Q: What does r2SCAN give for a NiAs-type CuSn(101̄0) slab (14.3 Å thick)?
A: The surface energy is 0.88 J m⁻².

Q: What does PBEsol give for a RbBSe₃(001) slab (P2₁/c, monoclinic) (5.9 Å thick)?
A: The surface energy is 0.26 J m⁻².